Relaxed structures from a DFT study of these cases:
- interstitial He in VSi2 (P6222)
- a neutral Si vacancy in VSi2 (P6222)
- He trapped at a vacancy of Si in VSi2 (P6222)
- a neutral V vacancy in VSi2 (P6222)
- He trapped at a vacancy of V in VSi2 (P6222)
- He migration by the interstitial mechanism in VSi2 (P6222)

They can include metastable forms, forms that only their symmetry keeps from distorting, and reference structures, such as a clean host or a free molecule. Many lattices were held, and may come from another functional. Learned potentials proposed many of the starting structures, and made any amorphous part.

A supercell (1 He, 108 Si and 54 V atoms), relaxed in r2SCAN:
163
Lattice="0 0 12.6569 13.5951 0 0 -6.7976 11.7737 0" pbc="T T T"
He 13.249 0.546 1.027
Si 1.547 0.639 0.977
Si 10.172 0.62 1.046
Si 5.624 8.345 1.039
Si 5.674 0.644 1.058
V -1.166 2.036 1.057
V 3.486 1.998 1.056
V 7.941 1.959 1.053
Si 1.177 3.284 1.062
Si 5.711 3.285 1.055
Si 10.217 3.294 1.054
Si -1.163 4.579 1.053
Si 3.382 4.566 1.053
Si 7.907 4.563 1.054
V -3.402 5.892 1.054
V 1.129 5.877 1.056
V 5.66 5.866 1.05
Si -1.11 7.209 1.054
Si 3.398 7.178 1.052
Si 7.969 7.207 1.055
Si -3.43 8.478 1.054
Si 1.094 8.47 1.055
V 3.318 9.75 1.054
V -1.117 9.806 1.058
V 7.932 9.805 1.057
Si -3.259 11.084 1.069
Si 1.153 11.129 1.056
Si 5.478 10.711 1.158
V 2.276 -0.001 3.164
V 11.328 0.011 3.161
Si 0.024 1.33 3.208
Si 4.552 1.271 3.174
Si 9.067 1.272 3.161
Si 6.807 2.647 3.167
Si 2.288 2.652 3.169
Si 11.317 2.665 3.173
V 0.003 3.927 3.162
V 4.54 3.925 3.168
V 9.065 3.928 3.166
Si -2.268 5.206 3.166
Si 2.268 5.198 3.166
Si 6.802 5.198 3.165
Si 0 6.571 3.164
Si 4.533 6.562 3.163
Si 9.063 6.575 3.167
V -2.265 7.846 3.167
V 2.268 7.843 3.166
V 6.798 7.849 3.168
Si -4.529 9.124 3.166
Si 0.003 9.117 3.171
Si 4.528 9.106 3.172
Si -2.245 10.486 3.192
Si 2.26 10.497 3.17
Si 6.816 10.537 3.16
V 0.005 11.77 3.172
Si 3.432 0.64 5.28
Si 7.963 0.638 5.275
Si 12.491 0.642 5.277
V 1.143 1.968 5.288
V 5.67 1.962 5.278
V 10.197 1.964 5.276
Si -1.158 3.29 5.277
Si 3.379 3.289 5.279
Si 7.907 3.287 5.275
Si 1.164 4.561 5.276
Si 5.696 4.563 5.274
Si 10.223 4.565 5.275
V -1.133 5.888 5.275
V 3.401 5.887 5.274
V 7.93 5.888 5.274
Si -3.428 7.214 5.276
Si 1.105 7.208 5.274
Si 5.638 7.211 5.272
Si -1.106 8.487 5.277
Si 3.422 8.488 5.277
Si 7.957 8.491 5.273
V -3.399 9.813 5.278
V 1.134 9.81 5.276
V 5.669 9.815 5.26
Si -5.685 11.143 5.281
Si -1.153 11.137 5.286
Si 3.376 11.136 5.269
Si 1.106 0.637 7.388
Si 5.635 0.639 7.388
Si 10.163 0.637 7.375
V -1.135 1.963 7.382
V 3.4 1.964 7.387
V 7.93 1.963 7.382
Si 1.163 3.289 7.388
Si 5.694 3.288 7.384
Si 10.223 3.288 7.382
Si -1.163 4.564 7.383
Si 3.37 4.563 7.384
Si 7.903 4.563 7.382
V -3.401 5.889 7.383
V 1.131 5.886 7.383
V 5.666 5.888 7.379
Si -1.107 7.21 7.384
Si 3.426 7.212 7.379
Si 7.958 7.213 7.381
Si -3.43 8.489 7.386
Si 1.102 8.486 7.383
Si 5.637 8.49 7.378
V -5.666 9.813 7.384
V -1.135 9.81 7.387
V 3.396 9.811 7.379
Si -3.375 11.137 7.39
Si 1.16 11.135 7.382
Si 5.694 11.134 7.377
Si -0.003 1.28 9.485
Si 4.531 1.278 9.49
Si 9.062 1.27 9.489
Si 2.262 2.645 9.496
Si 6.8 2.647 9.491
Si 11.323 2.649 9.487
V -0.002 3.925 9.489
V 4.532 3.922 9.49
V 9.062 3.925 9.491
Si -2.268 5.202 9.49
Si 2.262 5.197 9.49
Si 6.798 5.2 9.488
Si -0.003 6.571 9.489
Si 4.525 6.568 9.478
Si 9.06 6.576 9.49
V 2.263 7.844 9.489
V 6.796 7.85 9.488
V -2.268 7.85 9.492
Si -4.536 9.128 9.494
Si -0.003 9.121 9.492
Si 4.527 9.122 9.487
Si -2.268 10.497 9.495
Si 2.258 10.492 9.487
Si 6.787 10.497 9.489
V -4.54 11.773 9.51
V -0.002 11.772 9.492
V 4.519 11.767 9.471
Si 12.424 0.647 11.537
Si 3.441 0.633 11.598
Si 7.958 0.634 11.599
V 1.119 1.973 11.608
V 5.67 1.956 11.599
V 10.191 1.959 11.601
Si -1.169 3.308 11.592
Si 3.374 3.29 11.596
Si 7.907 3.283 11.601
Si 1.161 4.561 11.603
Si 5.698 4.553 11.595
Si 10.219 4.568 11.6
V -1.138 5.889 11.598
V 3.4 5.879 11.593
V 7.933 5.883 11.598
Si -3.43 7.213 11.599
Si 1.1 7.203 11.598
Si 5.638 7.184 11.571
Si -1.107 8.483 11.601
Si 3.421 8.467 11.592
Si 7.955 8.486 11.601
V -3.401 9.812 11.599
V 1.127 9.804 11.598
V 5.659 9.804 11.606
Si -5.735 11.144 11.618
Si -1.154 11.13 11.603
Si 3.358 11.117 11.598

A supercell (1 He, 108 Si and 54 V atoms), relaxed in r2SCAN:
163
Lattice="0 0 12.6569 13.5951 0 0 -6.7976 11.7737 0" pbc="T T T"
Si 1.115 0.621 1.074
Si 5.647 0.637 1.058
Si 10.158 0.635 1.051
V 12.393 1.934 1.071
V 3.428 1.968 1.069
V 7.932 1.965 1.051
Si 5.708 3.286 1.059
Si 10.206 3.295 1.06
Si -1.168 4.566 1.055
Si 3.449 4.602 1.053
Si 7.895 4.568 1.06
V -3.401 5.901 1.068
V 1.143 5.888 1.051
V 5.672 5.894 1.057
Si -1.104 7.215 1.062
Si 3.43 7.221 1.054
Si 7.958 7.218 1.06
Si -3.426 8.494 1.063
Si 1.108 8.489 1.054
Si 5.637 8.487 1.056
V -5.662 9.813 1.059
V -1.13 9.811 1.058
V 3.396 9.81 1.054
Si -3.361 11.132 1.065
Si 1.16 11.133 1.055
Si 5.693 11.118 1.059
Si 1.373 3.382 1.165
V 11.331 0.003 3.157
Si 0.002 1.286 3.165
Si 4.548 1.267 3.172
Si 9.06 1.277 3.164
Si 2.301 2.61 3.217
Si 6.803 2.65 3.167
Si 11.325 2.654 3.167
V 0.009 3.916 3.157
V 4.543 3.923 3.176
V 9.062 3.931 3.166
Si -2.262 5.203 3.162
Si 2.277 5.197 3.169
Si 6.798 5.204 3.168
Si 0.005 6.568 3.164
Si 4.536 6.579 3.168
Si 9.062 6.58 3.169
V -2.264 7.849 3.168
V 2.266 7.845 3.164
V 6.798 7.854 3.168
Si -4.531 9.129 3.17
Si 0.003 9.12 3.166
Si 4.532 9.127 3.164
Si -2.261 10.493 3.17
Si 2.265 10.498 3.163
Si 6.8 10.501 3.171
V -4.527 11.772 3.172
V 0.004 11.77 3.167
Si 3.431 0.636 5.282
Si 7.96 0.638 5.272
Si 12.489 0.636 5.266
V 1.133 1.96 5.285
V 5.669 1.963 5.277
V 10.196 1.963 5.269
Si -1.159 3.29 5.269
Si 3.381 3.293 5.29
Si 7.905 3.288 5.272
Si 1.161 4.561 5.273
Si 5.698 4.565 5.276
Si 10.225 4.571 5.263
V -1.133 5.887 5.274
V 3.401 5.888 5.277
V 7.931 5.89 5.274
Si -3.426 7.216 5.275
Si 1.106 7.21 5.273
Si 5.638 7.214 5.275
Si -1.104 8.487 5.276
Si 3.426 8.488 5.271
Si 7.958 8.492 5.276
V -3.397 9.813 5.279
V 1.135 9.81 5.272
V 5.664 9.812 5.272
Si -5.692 11.139 5.28
Si -1.157 11.134 5.277
Si 3.373 11.133 5.268
Si 1.104 0.64 7.394
Si 5.635 0.637 7.384
Si 10.16 0.634 7.371
V -1.129 1.959 7.366
V 3.398 1.963 7.386
V 7.926 1.963 7.378
Si 1.159 3.288 7.385
Si 5.69 3.288 7.381
Si 10.209 3.3 7.356
Si -1.16 4.561 7.383
Si 3.368 4.567 7.387
Si 7.891 4.566 7.378
V 1.131 5.887 7.383
V 5.661 5.889 7.381
V 10.19 5.888 7.378
Si -1.107 7.211 7.384
Si 3.426 7.215 7.381
Si 7.954 7.215 7.381
Si -3.428 8.488 7.387
Si 1.102 8.486 7.381
Si 5.635 8.49 7.382
V -5.664 9.813 7.387
V -1.135 9.811 7.385
V 3.397 9.813 7.378
Si -3.373 11.135 7.389
Si 1.156 11.134 7.379
Si 5.695 11.138 7.378
Si 11.277 2.573 9.4
V 2.265 0.004 9.504
Si -0.006 1.292 9.505
Si 4.536 1.277 9.493
Si 9.042 1.262 9.488
Si 6.79 2.649 9.486
Si 2.274 2.658 9.487
V -0.01 3.923 9.499
V 4.534 3.93 9.487
V 9.047 3.923 9.472
Si -2.285 5.212 9.478
Si 2.267 5.207 9.489
Si 6.793 5.201 9.487
Si -0.001 6.571 9.492
Si 4.53 6.577 9.49
Si 9.052 6.583 9.488
V -2.268 7.842 9.498
V 2.263 7.849 9.49
V 6.795 7.854 9.49
Si -4.534 9.128 9.495
Si -0.003 9.12 9.492
Si 4.53 9.125 9.489
Si -2.265 10.498 9.496
Si 2.259 10.49 9.486
Si 6.795 10.503 9.491
V -0.002 11.77 9.491
V 4.52 11.763 9.475
Si -1.534 3.532 11.394
Si 3.454 0.626 11.613
Si 7.949 0.635 11.604
Si 12.449 0.567 11.576
V 1.244 1.925 11.595
V 5.667 1.962 11.605
V 10.192 1.973 11.593
Si 3.407 3.286 11.598
Si 7.876 3.281 11.595
Si 1.188 4.566 11.591
Si 5.691 4.57 11.598
Si 10.047 4.651 11.62
V -1.146 5.905 11.608
V 3.399 5.891 11.597
V 7.904 5.904 11.601
Si -3.438 7.237 11.607
Si 1.107 7.213 11.6
Si 5.633 7.214 11.6
Si -1.108 8.495 11.605
Si 3.424 8.488 11.599
Si 7.949 8.494 11.604
V -3.399 9.814 11.605
V 1.131 9.811 11.601
V 5.663 9.808 11.601
Si -5.682 11.122 11.606
Si -1.153 11.132 11.603
Si 3.358 11.126 11.595
He -0.104 2.593 12.41

A supercell (1 He, 108 Si and 54 V atoms), relaxed in r2SCAN:
163
Lattice="0 0 12.6569 13.5951 0 0 -6.7976 11.7737 0" pbc="T T T"
He 0.134 2.568 0.332
Si 10.131 0.623 1.041
V 7.923 1.961 1.05
Si 3.558 4.657 1.032
V 1.143 5.91 1.047
Si 3.436 7.239 1.047
Si 1.103 8.497 1.049
V 3.396 9.814 1.049
Si 5.678 11.122 1.048
Si 1.151 0.552 1.079
Si 5.641 0.635 1.051
V 12.341 1.923 1.057
V 3.396 1.973 1.06
Si 5.718 3.281 1.06
Si 10.184 3.286 1.057
Si -1.191 4.564 1.063
Si 7.901 4.57 1.056
V 5.691 5.906 1.053
V 10.193 5.89 1.056
Si -1.11 7.213 1.054
Si 7.96 7.214 1.054
Si -3.428 8.487 1.056
Si 5.644 8.495 1.051
V -1.135 9.811 1.054
V 7.928 9.805 1.052
Si -3.359 11.125 1.059
Si 1.149 11.132 1.051
Si 1.55 3.555 1.27
Si 0.002 1.292 3.145
V 11.326 0.005 3.15
Si 4.549 1.263 3.166
Si 9.056 1.277 3.162
Si 6.801 2.649 3.169
Si 11.317 2.659 3.167
V 0.008 3.926 3.158
V 4.545 3.923 3.184
V 9.058 3.93 3.168
Si -2.271 5.207 3.166
Si 2.282 5.216 3.179
Si 6.799 5.201 3.168
Si -0.003 6.573 3.163
Si 4.541 6.583 3.167
Si 9.062 6.577 3.164
V -2.266 7.849 3.165
V 2.265 7.842 3.157
V 6.798 7.854 3.165
Si -4.532 9.125 3.166
Si -0.001 9.12 3.163
Si 4.531 9.129 3.158
Si -2.263 10.49 3.169
Si 2.261 10.497 3.159
Si 6.798 10.503 3.163
V -4.522 11.762 3.183
V -0.002 11.77 3.164
Si 2.315 2.57 3.256
Si 3.432 0.634 5.285
Si 7.957 0.637 5.271
Si 12.488 0.641 5.26
V 1.125 1.958 5.288
V 5.667 1.963 5.277
V 10.194 1.963 5.269
Si -1.161 3.287 5.27
Si 3.384 3.3 5.299
Si 7.903 3.287 5.274
Si 1.156 4.561 5.272
Si 5.7 4.566 5.277
Si 10.223 4.567 5.269
V -1.134 5.886 5.271
V 3.403 5.888 5.277
V 7.931 5.889 5.273
Si -3.428 7.215 5.273
Si 1.105 7.212 5.271
Si 5.64 7.215 5.274
Si -1.106 8.486 5.274
Si 3.425 8.488 5.268
Si 7.956 8.491 5.273
V -3.399 9.812 5.276
V 1.132 9.811 5.27
V 5.661 9.814 5.268
Si -5.699 11.138 5.277
Si -1.159 11.134 5.276
Si 3.371 11.135 5.266
Si 1.102 0.635 7.388
Si 5.632 0.637 7.383
Si 10.16 0.636 7.374
V 3.396 1.963 7.385
V 7.924 1.962 7.378
V 12.459 1.961 7.372
Si 1.157 3.29 7.385
Si 5.688 3.288 7.383
Si 10.213 3.292 7.367
Si -1.165 4.561 7.381
Si 3.366 4.571 7.393
Si 7.895 4.565 7.38
V 1.13 5.888 7.38
V 5.661 5.89 7.38
V 10.192 5.888 7.378
Si -1.109 7.21 7.382
Si 3.424 7.216 7.379
Si 7.955 7.214 7.38
Si -3.43 8.488 7.383
Si 1.1 8.487 7.379
Si 5.633 8.492 7.379
V -1.138 9.81 7.382
V 3.394 9.813 7.376
V 7.928 9.811 7.381
Si -3.376 11.134 7.387
Si 1.155 11.135 7.378
Si 5.689 11.14 7.374
Si 11.295 2.617 9.446
V 2.261 0.004 9.498
Si -0.004 1.284 9.488
Si 4.532 1.278 9.491
Si 9.045 1.268 9.483
Si 2.266 2.654 9.488
Si 6.789 2.65 9.488
V -0.011 3.917 9.495
V 4.53 3.931 9.491
V 9.051 3.924 9.481
Si -2.278 5.197 9.486
Si 2.257 5.202 9.494
Si 6.794 5.204 9.487
Si -0.008 6.569 9.489
Si 4.53 6.58 9.485
Si 9.058 6.578 9.487
V -2.269 7.847 9.491
V 2.261 7.849 9.487
V 6.795 7.854 9.487
Si -4.535 9.127 9.49
Si -0.005 9.121 9.489
Si 4.528 9.129 9.484
Si -2.269 10.499 9.492
Si 2.257 10.494 9.484
Si 6.791 10.5 9.482
V -0.007 11.771 9.488
V 4.525 11.772 9.484
Si -1.344 3.36 11.507
Si 3.432 0.635 11.603
Si 7.944 0.638 11.597
Si 12.478 0.627 11.582
V 1.188 1.937 11.581
V 5.66 1.966 11.603
V 10.162 1.966 11.586
Si 3.382 3.297 11.594
Si 7.887 3.286 11.596
Si 1.156 4.565 11.604
Si 5.698 4.568 11.595
Si 10.159 4.594 11.6
V -1.144 5.888 11.602
V 3.398 5.902 11.585
V 7.923 5.892 11.597
Si -3.432 7.218 11.601
Si 1.101 7.216 11.592
Si 5.634 7.218 11.595
Si -1.111 8.489 11.601
Si 3.423 8.495 11.591
Si 7.956 8.487 11.598
V -3.398 9.809 11.599
V 1.127 9.812 11.596
V 5.659 9.813 11.594
Si -5.698 11.118 11.594
Si -1.163 11.133 11.599
Si 3.359 11.132 11.589

A supercell (1 He, 107 Si and 54 V atoms), relaxed in r2SCAN:
162
Lattice="0 0 12.6569 13.5951 0 0 -6.7976 11.7737 0" pbc="T T T"
He 1.152 0.945 0.484
V 7.931 9.749 1.045
Si 5.633 0.627 1.062
Si 10.168 0.639 1.054
V 3.494 2.02 1.055
V 7.932 1.962 1.054
V 12.393 2.01 1.064
Si 1.167 3.317 1.072
Si 5.717 3.299 1.056
Si 10.224 3.291 1.067
Si -1.165 4.568 1.054
Si 3.382 4.578 1.053
Si 7.911 4.567 1.057
V -3.397 5.89 1.056
V 1.137 5.888 1.052
V 5.668 5.89 1.055
Si -1.104 7.214 1.053
Si 3.429 7.217 1.053
Si 7.964 7.209 1.054
Si -3.424 8.5 1.054
Si 1.105 8.491 1.054
Si 5.64 8.493 1.052
V -1.14 9.815 1.052
V 3.414 9.822 1.053
Si 1.162 11.135 1.055
Si -3.478 11.189 1.059
Si 5.755 11.175 1.067
Si 0.048 1.251 3.07
Si 2.247 2.584 3.132
Si -2.275 10.505 3.145
Si 6.824 10.519 3.128
Si 4.535 1.268 3.168
Si 9.062 1.276 3.167
Si 6.803 2.643 3.169
Si 11.326 2.642 3.182
V -0.008 3.923 3.169
V 4.534 3.917 3.155
V 9.059 3.928 3.17
Si -2.268 5.201 3.167
Si 2.263 5.184 3.162
Si 6.798 5.199 3.163
Si 0 6.572 3.163
Si 4.529 6.574 3.16
Si 9.062 6.568 3.166
V -2.265 7.844 3.164
V 2.264 7.847 3.162
V 6.797 7.849 3.162
Si -4.531 9.115 3.163
Si -0.004 9.125 3.162
Si 4.538 9.127 3.159
Si 2.267 10.496 3.165
V -4.525 11.752 3.209
V 0.006 11.768 3.168
V 4.521 11.772 3.157
Si 12.507 0.656 5.231
Si 3.422 0.647 5.279
Si 7.958 0.637 5.277
V 1.127 1.965 5.275
V 5.666 1.962 5.274
V 10.195 1.96 5.279
Si -1.159 3.284 5.276
Si 3.36 3.281 5.258
Si 7.901 3.285 5.277
Si 1.156 4.562 5.275
Si 5.686 4.559 5.272
Si 10.222 4.561 5.276
V -1.135 5.889 5.276
V 3.396 5.885 5.27
V 7.928 5.885 5.275
Si -3.429 7.21 5.272
Si 1.106 7.21 5.271
Si 5.636 7.208 5.271
Si -1.106 8.488 5.272
Si 3.427 8.489 5.268
Si 7.953 8.489 5.271
V -3.404 9.818 5.265
V 1.131 9.812 5.274
V 5.665 9.813 5.261
Si -5.699 11.135 5.278
Si -1.163 11.132 5.27
Si 3.377 11.136 5.275
Si 1.103 0.637 7.384
Si 5.637 0.636 7.382
Si 10.17 0.636 7.387
V -1.132 1.96 7.382
V 3.397 1.962 7.385
V 7.931 1.962 7.386
Si 1.161 3.285 7.386
Si 5.691 3.286 7.384
Si 10.226 3.286 7.386
Si -1.161 4.561 7.383
Si 3.371 4.556 7.379
Si 7.901 4.561 7.384
V -3.398 5.887 7.382
V 1.132 5.885 7.383
V 5.664 5.887 7.381
Si -1.105 7.213 7.382
Si 3.425 7.21 7.379
Si 7.959 7.211 7.38
Si -3.425 8.488 7.38
Si 1.105 8.486 7.382
Si 5.634 8.491 7.377
V -5.664 9.811 7.383
V -1.131 9.811 7.383
V 3.399 9.811 7.381
Si -3.368 11.135 7.379
Si 1.162 11.135 7.384
Si 5.686 11.146 7.366
V 11.335 0 9.503
Si 0.004 1.279 9.504
Si 4.531 1.273 9.497
Si 9.063 1.276 9.495
Si 2.264 2.635 9.504
Si 6.795 2.647 9.496
Si 11.332 2.647 9.497
V -0.002 3.921 9.495
V 4.527 3.921 9.495
V 9.061 3.923 9.492
Si -2.267 5.2 9.492
Si 2.264 5.196 9.49
Si 6.794 5.199 9.49
Si -0.002 6.572 9.491
Si 4.529 6.571 9.489
Si 9.063 6.568 9.49
V -2.266 7.848 9.491
V 2.265 7.847 9.49
V 6.794 7.842 9.484
Si -4.533 9.121 9.487
Si 0.001 9.124 9.492
Si 4.528 9.12 9.49
Si -2.265 10.496 9.491
Si 2.268 10.498 9.494
Si 6.783 10.489 9.478
V -4.527 11.764 9.483
V 0.001 11.772 9.495
Si -5.681 11.028 11.543
Si 3.424 0.646 11.611
Si 7.957 0.637 11.606
Si 12.491 0.65 11.627
V 5.66 1.966 11.614
V 10.198 1.964 11.605
Si -1.17 3.295 11.605
Si 3.375 3.294 11.606
Si 7.902 3.288 11.604
Si 1.153 4.566 11.599
Si 5.691 4.569 11.599
Si 10.22 4.564 11.603
V -1.139 5.892 11.6
V 3.393 5.892 11.597
V 7.933 5.88 11.599
Si -3.421 7.208 11.601
Si 1.103 7.213 11.601
Si 5.634 7.208 11.599
Si -1.107 8.491 11.601
Si 3.426 8.489 11.598
Si 7.958 8.452 11.591
V -3.399 9.81 11.599
V 1.13 9.813 11.601
V 5.662 9.803 11.601
Si -1.165 11.136 11.607
Si 3.372 11.138 11.605
V 1.124 1.941 11.658

A supercell (1 He, 107 Si and 54 V atoms), relaxed in r2SCAN:
162
Lattice="0 0 12.6569 13.5951 0 0 -6.7976 11.7737 0" pbc="T T T"
Si 1.15 3.179 1.043
Si 3.351 4.558 1.049
Si 7.962 7.211 1.047
V 7.921 9.732 1.04
He 0.874 0.511 1.061
Si 5.619 0.631 1.06
Si 10.139 0.65 1.053
V 3.463 2.005 1.055
V 7.922 1.964 1.057
V 12.383 2.002 1.07
Si 5.701 3.296 1.054
Si 10.222 3.298 1.062
Si -1.156 4.561 1.055
Si 7.903 4.568 1.055
V -3.398 5.892 1.055
V 1.129 5.883 1.056
V 5.657 5.887 1.053
Si -1.107 7.215 1.054
Si 3.415 7.208 1.055
Si -3.43 8.499 1.055
Si 1.102 8.491 1.054
Si 5.628 8.465 1.056
V -1.144 9.817 1.053
V 3.39 9.812 1.054
Si 1.147 11.134 1.054
Si 5.588 11.081 1.054
Si -3.471 11.187 1.067
Si 2.244 2.586 3.14
Si 6.834 10.535 3.112
V 6.801 0 3.168
V 11.319 0.033 3.154
Si 0.021 1.31 3.191
Si 4.531 1.272 3.174
Si 9.053 1.286 3.173
Si 6.795 2.65 3.168
Si 11.315 2.664 3.186
V -0.006 3.925 3.166
V 4.529 3.92 3.154
V 9.055 3.936 3.169
Si -2.269 5.21 3.166
Si 2.258 5.183 3.159
Si 6.793 5.204 3.162
Si 0 6.574 3.164
Si 4.525 6.574 3.158
Si 9.058 6.572 3.164
V -2.268 7.847 3.164
V 2.261 7.846 3.166
V 6.795 7.855 3.161
Si -4.532 9.122 3.164
Si -0.005 9.128 3.162
Si 4.534 9.13 3.156
Si -2.272 10.505 3.152
Si 2.264 10.508 3.164
V -4.513 11.752 3.242
V 5.666 9.825 5.246
Si 7.955 0.642 5.279
Si 3.429 0.651 5.288
Si 12.489 0.655 5.264
V 1.135 1.975 5.302
V 5.666 1.967 5.277
V 10.191 1.966 5.283
Si -1.161 3.296 5.281
Si 3.36 3.29 5.261
Si 7.899 3.289 5.277
Si 1.156 4.568 5.274
Si 5.685 4.565 5.271
Si 10.219 4.567 5.276
V -1.137 5.894 5.277
V 3.394 5.893 5.267
V 7.927 5.889 5.273
Si -3.431 7.214 5.271
Si 1.104 7.216 5.273
Si 5.635 7.214 5.269
Si -1.107 8.492 5.273
Si 3.426 8.498 5.269
Si 7.952 8.492 5.27
V -3.405 9.822 5.269
V 1.132 9.817 5.273
Si -5.699 11.137 5.285
Si -1.161 11.136 5.274
Si 3.375 11.142 5.274
Si 1.099 0.639 7.384
Si 5.638 0.643 7.388
Si 10.172 0.64 7.392
V -1.135 1.968 7.383
V 3.4 1.968 7.383
V 7.931 1.966 7.387
Si 1.16 3.299 7.388
Si 5.693 3.291 7.383
Si 10.225 3.292 7.388
Si -1.16 4.571 7.386
Si 3.372 4.569 7.379
Si 7.901 4.567 7.383
V -3.398 5.892 7.383
V 1.133 5.894 7.381
V 5.665 5.893 7.379
Si -1.103 7.217 7.383
Si 3.426 7.218 7.379
Si 7.959 7.216 7.379
Si -3.424 8.491 7.381
Si 1.106 8.492 7.383
Si 5.636 8.497 7.374
V -5.665 9.815 7.383
V -1.131 9.815 7.385
V 3.401 9.818 7.383
Si -3.365 11.136 7.379
Si 1.162 11.139 7.387
Si 5.69 11.139 7.384
V 2.274 0.003 9.466
V 6.797 0 9.5
V 11.337 0.002 9.52
Si -0.007 1.276 9.481
Si 4.525 1.271 9.506
Si 9.061 1.28 9.497
Si 6.793 2.65 9.495
Si 11.326 2.649 9.496
Si 2.274 2.652 9.478
V 0.002 3.922 9.498
V 4.532 3.93 9.491
V 9.06 3.927 9.494
Si -2.269 5.202 9.495
Si 2.262 5.207 9.493
Si 6.794 5.203 9.49
Si -0.001 6.577 9.493
Si 4.529 6.577 9.487
Si 9.061 6.575 9.491
V -2.266 7.85 9.49
V 2.266 7.853 9.493
V 6.794 7.851 9.484
Si -4.528 9.127 9.486
Si 0 9.128 9.493
Si 4.535 9.132 9.491
Si -2.268 10.499 9.492
Si 2.271 10.501 9.497
Si 6.808 10.497 9.503
V 1.118 1.996 11.524
Si 7.951 0.64 11.608
Si 3.355 0.66 11.627
V 5.655 1.969 11.612
V 10.196 1.965 11.605
Si -1.167 3.295 11.603
Si 3.363 3.294 11.594
Si 7.9 3.288 11.605
Si 1.159 4.561 11.615
Si 5.688 4.568 11.599
Si 10.216 4.567 11.603
V -1.139 5.893 11.602
V 3.396 5.897 11.599
V 7.932 5.882 11.598
Si -3.424 7.211 11.6
Si 1.101 7.213 11.603
Si 5.636 7.205 11.594
Si -1.109 8.495 11.602
Si 3.429 8.489 11.602
Si 7.96 8.477 11.581
V -3.405 9.814 11.6
V 1.124 9.817 11.6
V 5.682 9.794 11.611
Si -5.658 11.148 11.58
Si -1.183 11.146 11.607
Si 3.372 11.142 11.609
Si 12.535 0.659 11.653
